Crystal  Symmetry  Case  experiment  Theory  Result
MgCd3S4  I-42m  -  -  r2SCAN  volumetric mass density 4.12 g/cm³; ΔE vs. competing phases 10 meV per atom; crystal binding energy relative to isolated atoms 3.11 eV per atom
CuAg2AsS4  I-4  (1 0 1) face  -  r2SCAN+rVV10  specific surface energy 0.5 J/m2
PdHfMg  P4/nmm  -  -  r2SCAN  formation energy per atom -0.5 eV per atom
SrGe2O5  C2/c  -  -  r2SCAN, without spin-orbit coupling, over all directions  electron effective mass 0.45 m_e
tetragonal WSi2  -  (0 0 1) face  WSi2 (I4/mmm): work function = 4.7 eV (300 K)  r2SCAN  work function φ 4.6 eV
Y2Hf2N3  C2/m  -  -  r2SCAN  mean atomic volume 15 A^3/atom
TiSc4N5  I4/mmm  -  -  r2SCAN  calculated band gap 0.0 eV
Ca2Bi2Se5  P-3m1  -  -  r2SCAN+rVV10  BTE-calculated LTC along the a axis at 300 K using r2SCAN 3.18 W m-1 K-1; b-axis κ_l at T = 300 K obtained by solving the BTE with the r²SCAN functional 3.18 W m-1 K-1; lattice contribution to the c-axis thermal conductivity at 300 K from Boltzmann transport theory at the r2SCAN level 0.82 W m-1 K-1; phonon mean free path at 50% cumulative lattice thermal conductivity at 300 K (BTE, r2SCAN) 22.7 nm; average lattice thermal conductivity κ_L at 300 K without isotope scattering (Boltzmann transport equation, r2SCAN) 2.42 W m-1 K-1; Γ_4ph/Γ_total of heat-carrying phonons at 300 K (r2SCAN, BTE) 6.5 %
AlCdCuTe3  Cm  -  -  HSE06  HSE06 maximum zone-center phonon frequency without the non-analytical term correction 330 1/cm; IR intensity of the strongest mode (HSE06) 308 km/mol per formula unit; ΣI_IR/V (all modes, HSE06) 5.85 km/mol per Å³; strongest IR line intensity normalized to the sum of all IR intensities, calculated with HSE06 29 %
Ti2S  Pnnm  -  -  r2SCAN  magnetic moment 0.0 μB per atom
B2F4  P21/c  (0 0 1) face  -  r2SCAN+rVV10  specific surface energy 0.2 J/m2
GaZnCuSe3  Cm  -  -  r2SCAN+rVV10  shear modulus of elasticity 30 GPa; elastic modulus (E) 80 GPa